DFT results

Q: What does PBEsol (partly with r²SCAN force constants) + T-matrix and Boltzmann transport give for a substitutional Ce dopant (CeC) in diamond (carbon) (q = +2, n_def = 1 × 10²⁰ cm⁻³, no scattering by free carriers) (remark: the same calculation in r2SCAN missed its lab check on dopants that give free carriers; from a small supercell, whose images affect the defect strongly)?
A: The mean inverse phonon lifetime at 4 THz from defect-induced force-constant changes alone is 0.44 ns⁻¹, the mean inverse phonon lifetime at 6 THz from defect-induced force-constant changes alone is 2.3 ns⁻¹, the mean inverse phonon lifetime at 8 THz from defect-induced force-constant changes alone is 8.3 ns⁻¹, the mean inverse phonon lifetime at 12 THz from defect-induced force-constant changes alone is 89 ns⁻¹, the mean inverse phonon lifetime at 16 THz from defect-induced force-constant changes alone is 200 ns⁻¹ and the mean inverse phonon lifetime at 24 THz from defect-induced force-constant changes alone is 140 ns⁻¹.

Q: What does BEEF-vdW on rescaled rev-vdW-DF2 geometries give for a single F-for-Al substitution 4.2 Å under the mixed Al–Ni termination of NiAl(110) (fluorine relaxes away from the ideal site) (remark: the same calculation in rev-vdW-DF2 missed its lab check on pure metals)?
A: The energy to replace one aluminum atom with fluorine, referred to gaseous HF less half a molecule of H2 and to solid aluminum is 3.50 eV.

Q: What does RPBE//r²SCAN+rVV10 give for the reaction InCH3(g) → InCH3* (adsorption of a growth species) on bare GaN(10-10) (periodic surface cell, 1.32 nm²) (remark: not checked against measurements)?
A: The E_ads (negative for exothermic adsorption) is -1.44 eV.

Q: What does r²SCAN+rVV10 give for a free-standing (-111) slab of monoclinic (P21/c) Hf0.5Zr0.5O2 with 6 cation layers (Hf and Zr in alternate planes, bare, doped with 1 Ti for Hf per 44 Å² cell, dopants in the second cation layer) (remark: not checked against measurements; the k-mesh can miss a band edge)?
A: The vacuum level on the side nearer the dopants minus the valence band edge energy is 6.85 eV, the ionisation energy of the far face is 6.80 eV, the electron affinity (EA) at the face closest to the dopants is 3.77 eV, the electron affinity E_ea of the film face away from the dopants is 3.72 eV and the calculated band-gap energy (counting any surface states) is 3.08 eV.

Q: What does r²SCAN-D4//ωB97X-D3(BJ) give for the gas-phase DEA reaction NiOF + e⁻ → NiF⁻ + O (remark: not checked against measurements; a ground state's spin is unsure)?
A: The thermochemical threshold at 0 K is 2.98 eV.

Task: estimate the r²SCAN ΔSCF on r²SCAN+rVV10 geometries result for a C atom (in C2H6N; bonded to 3 H and N; one of 2 alike) of the adsorbed product of the step SiMe3* → SiMe2* + Me* (earlier: SiMe3(NMe2) dissociates at its bond to NMe2) on Ir(111) (clean surface) (0.98 nm⁻² coverage) (remark: its lab check passed, but had no case like this; the product may have lower forms).
Answer: binding energy of the C 1s photoemission line (zero at the Fermi level, calibrated using one measured line) 284.91 eV

Q: What does harmonic transition-state theory on rev-vdW-DF2 give for the bond-breaking step that turns adsorbed Al(CH3)ClI into adsorbed Al(CH3)Cl plus iodine adatom on Al/Sc-terminated Al3Sc(111) (remark: this method missed its lab check on barriers)?
A: The decadic logarithm of the forward rate coefficient in s⁻¹ at 200 °C is 12.1, the decadic logarithm of the forward rate coefficient in s⁻¹ at 300 °C is 12.2, the decadic logarithm of the forward rate coefficient in s⁻¹ at 400 °C is 12.3, the log10 of the reverse rate constant in s⁻¹ at 300 °C, per site at unit coverages is 10.6 and the log10 of the reactive sticking coefficient at 300 °C is 0.0.

Q: What does HSE06-D3(BJ)//r²SCAN+rVV10 give for the reaction OH* + BuPO3H2 → O2P(OH)Bu* + H2O (BuPO3H2 = butylphosphonic acid) on amorphous Ta2O5 with 4.7 OH per nm² (1.27 nm² cell) (remark: r2SCAN+rVV10 missed its lab check on barriers; a higher saddle may lie on the way; a lower path may exist; one patch of a glass that a learned potential made; the slab has a lower form)?
A: The activation energy E_a referenced to the adsorbed state is 0.09 eV and the saddle-point energy relative to the isolated reactants is -2.19 eV.

Task: estimate the optB88-vdW//r²SCAN+rVV10 result for H2 adsorbed on a full inhibitor layer of methanethiol (bound by MeSH → CH3S* + ½ H2; 6.1 per nm²) on bare Cu(111) slab (simulation cell cross-section 1.48 nm²) (remark: r2SCAN+rVV10 missed its lab check on layers' densities and losses).
Answer: adsorption energy of the intact molecule, negative when bound -0.07 eV

Task: estimate the harmonic transition-state theory on rev-vdW-DF2 result for cyclo[CCHCHCHCH]* -> CHCHCHCCH* on Hf/N-terminated HfN(100) (remark: this method missed its lab check on barriers; the program warned about an electronic state).
Answer: decadic logarithm of the forward rate coefficient in s⁻¹ at 200 °C -6.5, decadic logarithm of the forward rate coefficient in s⁻¹ at 300 °C -3.1, decadic logarithm of the forward rate coefficient in s⁻¹ at 400 °C -0.7 and log10 of the reverse rate coefficient in s⁻¹ at 300 °C 5.9

Q: What does transition-state theory on rev-vdW-DF2//r²SCAN+rVV10 give for the reaction [C5H7O2]* + MoCp2H2 → H* + [C5H7O2]MoH(C5H5)2 (MoCp2H2 = bis(cyclopentadienyl)dihydridomolybdenum) at a full inhibitor layer of acetylacetone (enol) (bound by Hacac + NH2* → C5H7O2* + NH3; 3.4 per nm²), less one molecule per cell, on amorphous Si3N4 surface with 4.3 NH2 nm⁻² and 4.3 NH nm⁻² (lateral cell area 1.16 nm², under 10 Pa of gas) (remark: not checked against measurements; a higher saddle may lie on the way; a spectator ligand has slipped on or left its metal; an unconfirmed saddle; its edge-sharing tetrahedra may be unusually reactive; one patch of a glass that a learned potential made; the slab has a lower form; with estimated vibrations)?
A: The log10 of the first-order rate constant for reaction of the adsorbed species, in s⁻¹, at 250 °C is -32.1.

Task: estimate the r²SCAN on r²SCAN+rVV10 geometries result for Si(100)-(2×1):H,NH2 with one of each on every dimer and all NH2 along the same edge of the row.
Answer: ion-clamped dielectric constant in the middle of a thin slab, in the out-of-plane direction 11.4

Q: What does DFT-r2SCAN give for missing O atom with F added, near the boundary of amorphous Al2O3 on amorphous InGaZn4O7 (in the amorphous Al2O3, 1.9 Å away from interface 1) (remark: one site in one model; a lower structure may be missing; not checked against measurements)?
A: The dissociation energy for release of a free F atom, E_F = E_VBM of a-InGaZn4O7 is 3.78 eV, the E_bind of F (isolated-atom reference, positive = stable against loss of the atom), E_F at mid-gap of amorphous InGaZn4O7 is 4.44 eV and the dissociation energy for release of a free F atom, E_F = E_CBM of a-InGaZn4O7 is 5.10 eV.

Task: estimate the DFT-PBEsol result for a MgO/CaO superlattice (rock salt, (001) orientation) (period of 3 + 1 cation planes, relaxed to zero stress, P4/mmm symmetry, axes a_pc ≤ b_pc) (remark: the same calculation in r2SCAN+rVV10 missed its lab check).
Answer: frequency of the soft mode polarized along a 243 cm⁻¹, ω_soft (E ∥ b) 243 cm⁻¹, frequency of the c-polarised soft phonon 194 cm⁻¹, proportion of the ionic dielectric response along a arising from the soft phonon 0.87, b-axis soft-mode contribution normalized to the b-axis ionic dielectric constant 0.87 and soft-mode fraction of the ionic dielectric constant along c 0.60

Task: estimate the DFT-r2SCAN result for B20 cobalt monosilicide (remark: not checked against measurements).
Answer: spin-summed Fermi surface area 2.68 Å⁻², average carrier speed at the Fermi level 1.78 ×10⁵ m/s and electronic density of states at the Fermi energy, N(E_F) 0.141 states/(eV atom)

Q: What does RPBE//rev-vdW-DF2 give for the reaction Co(tmeda)* → Co* + tmeda* on Si-terminated CoSi2(111) precovered with 2.7 Co per nm² (1.12 nm² cell, tmeda: tetramethylethylenediamine) (remark: the barrier may be far too high, as the path may not begin at the reactant's lowest pose)?
A: The activation energy from the adsorbed reactant is 1.13 eV, the reverse E_a relative to isolated adsorbed products is 1.16 eV and the TS energy shift, covered minus clean surface, gas-referenced is 0.55 eV.

Q: What does optB88-vdW//rev-vdW-DF2 give for the bond-breaking step that turns adsorbed CH3CH(CH3)NCHCHNC(CH3)CH3 into adsorbed CH3CH(CH3)NCHCHNC(CH2)CH3 plus hydrogen adatom on Al/Co-terminated CoAl(110) (remark: the same calculation in rev-vdW-DF2 missed its lab check; the program warned about an electronic state)?
A: The activation energy from the adsorbed reactant is 0.78 eV.

Task: estimate the HSE06 on r²SCAN geometries result for interstitial H (charge 0; as H on metal; nearest metals Zn at 1.8 Å, Zn at 1.8 Å, Zn at 2.7 Å, Zn at 2.9 Å and Zn at 2.9 Å) in amorphous gallium zinc oxide with an atomic Ga:Zn ratio of 1:5 (remark: not checked against measurements; a learned potential made the glass; this form is never the stable one in HSE06).
Answer: overall ESR hyperfine broadening from In, Ga and H nuclei (standard deviation σ) 14.8 mT, root-mean-square width of the entire electron spin resonance spectrum arising from indium, gallium and hydrogen hyperfine interactions (neglecting the nucleus that broadens it most) 0.4 mT and PR_spin (fraction of cell, ≈150 atoms) 0.048

Task: estimate the PBE0-D3(BJ) on r²SCAN+rVV10 geometries result for one Cl2 molecule in hydrogen-free a-SiOC containing 9 at.% carbon (Si42C10O64 cell) (at the minimum-energy site of one simulation cell, centre 3.28 Å from the closest atom of the guest-free glass, closest contact Cl···O = 2.73 Å) (remark: not checked against measurements; the glass is a bond-switching model; for the intact gas, which may also react with the glass).
Answer: solution energy E_sol (gas-phase reference, negative = bound) -0.63 eV

Task: estimate the DFT-r2SCAN result for As on Si's site in alpha-quartz SiO2 (P3221) (net spin 1 μB at charge 0 and 0 μB at charge -1) (remark: one charge is never the lowest (negative U); such values missed their lab check).
Answer: relaxation energy in charge state 0, from the equilibrium geometry of charge state -1 1.48 eV, dimensionless Huang–Rhys coupling constant S for the defect relaxing in charge state 0 from its charge -1 geometry 40, effective phonon energy at charge 0, 0/-1 configuration coordinate 31 meV, relaxation energy in charge state -1, from the equilibrium geometry of charge state 0 1.74 eV, dimensionless Huang–Rhys coupling constant S for the defect relaxing in charge state -1 from its charge 0 geometry 42 and effective phonon energy at charge -1, 0/-1 configuration coordinate 35 meV

Q: What does r²SCAN+rVV10 give for HCl on Ge(111) terminated by one Cl atom per surface Ge atom (adsorbed as the whole molecule, 0.80 per square nanometre) (remark: not checked against measurements)?
A: The electronic adsorption energy ΔE_ads, exothermic negative is -0.16 eV.

Task: estimate the RPBE + transition-state theory with r²SCAN vibrations result for the Si atom adsorbed on the Si termination of MnP-type PdSi(011) (ideal surface with the energetically preferred termination) (remark: the same calculation in r2SCAN missed its lab check on pure metals' adatoms; this ideal face wouldn't be stable in equilibrium).
Answer: log10 of the defect diffusion coefficient along [100] in cm²/s at 300 °C -7.2

Task: estimate the r²SCAN-D4//ωB97X-D3(BJ) result for gaseous ZrHF (name: fluorohydridozirconium) (remark: the singlet is spin-contaminated, so the true gap is probably about twice this).
Answer: ΔE_elec(singlet − triplet) 0.15 eV

Task: estimate the scalar-relativistic CCSD(T) result for a single gas-phase pair of neutral Ru and I atoms (spin-polarized (unrestricted), lowest state found) (remark: unlike r2SCAN's).
Answer: number of spin-up minus spin-down electrons with the atoms 0.45 Å apart 1 and number of spin-up minus spin-down electrons with the atoms 0.5 Å apart 3

Task: estimate the ωB97M-V/C-PCM//B3LYP-D4 result for the formation of SiH3(OH) and SiF(OH)3 from HF and Si(OH)3(SiH2OH) in aqueous solution (pure water as a continuum only, non-dissociated solutes at 1 mol/L) (remark: checked against only a few measurements).
Answer: Gibbs free energy of reaction at 25 °C -174.5 kJ/mol

Q: What does optB88-vdW//rev-vdW-DF2 give for the reaction C2H2* → CHC* + H* on Si-terminated tetragonal WSi2(112) (remark: the same calculation in rev-vdW-DF2 missed its lab check)?
A: The activation energy from the adsorbed reactant is 0.91 eV and the E_TS relative to the gas-phase reactant is -1.26 eV.

Q: What does B2GP-PLYP-D3(BJ)//ωB97X-D3(BJ) give for the gas-phase dissociative ionization e⁻ + SiHMe(OEt) → SiH(OEt)⁺ + CH3 + 2 e⁻ (remark: not checked against measurements)?
A: The thermochemical threshold at 0 K is 10.39 eV.

Q: What does HSE06 on r²SCAN geometries give for a Zn atom (neighbours O at 1.88, 1.88, 1.95 and 2.03 Å; nearest metal In at 2.96 Å; 3.88 Å from the defect) at interstitial H (charge +1; as a hydroxyl; nearest metals Zn at 2.4 Å, In at 2.6 Å, In at 2.7 Å, Ga at 2.9 Å and In at 3.4 Å) in low-density amorphous InGaZnO4 (5.53 g/cm³) (remark: such values missed their lab check; a learned potential made the glass; includes a lasting rearrangement of the glass)?
A: The ⁶⁷Zn NMR quadrupolar coupling parameter C_Q is 25.1 MHz and the asymmetry η_Q of the quadrupole coupling tensor is 0.64.

Task: estimate the transition-state theory on RPBE//r²SCAN+rVV10 result for the ligand transfer O* + NbCl5 → O-NbCl4* + Cl*, which hands Cl to a top In atom (originally bonded to 5 O) on clean bixbyite In2O3(111) (1.78 nm^2 surface supercell) (remark: not checked against measurements; a higher saddle may lie on the way).
Answer: log10 of the kinetic constant in s⁻¹ for the adsorbed molecule passing over the barrier at 150 °C -3.7, log10 of the kinetic constant in s⁻¹ for the adsorbed molecule passing over the barrier at 250 °C -0.7 and log10 of the kinetic constant in s⁻¹ for the adsorbed molecule passing over the barrier at 350 °C 1.3

Q: What does PBEsol on r²SCAN+rVV10 geometries give for Ca substituting for Al at the 180° domain wall on (10-10) in wurtzite AlN (zigzag inversion domain boundary (IDB*), charge state q = -1, one defect per 185 Å² of wall, planar wall motion) (remark: not checked against measurements)?
A: The DW migration barrier, defect-free, same wall area is 5.594 eV.

Task: estimate the PBE0-D3(BJ)//ωB97X-D3(BJ) result for the gas-phase dissociative electron attachment e⁻ + GaBr3(NCMe) → GaBr2(NCMe) + Br⁻ (NCMe: acetonitrile) (remark: not checked against measurements).
Answer: thermochemical threshold at 0 K 0.46 eV

Task: estimate the DFT-r2SCAN result for Zn-substituted wurtzite BeO (50% cation-site substitution) (stress-free, Be24Zn24O48 SQS supercell, one configuration, monodomain) (remark: not checked against measurements).
Answer: elastic stiffness C11 274 GPa, elastic stiffness C12 127 GPa, elastic stiffness C13 113 GPa, elastic stiffness C33 296 GPa and elastic stiffness C44 70 GPa